Within r²SCAN+SOC, the Al(In) defect in Ti4InSnC2 (space group #187) (1 out of 4) (remark: doubtful: it includes the strain energy of another functional's geometry) is found to have a substitution energy E_sub of 0.11 eV.

The F(H) defect in LiNiH3 (space group #221) (1 out of 24) was studied in DFT (PBEsol), where its substitution energy E_sub equals -2.00 eV.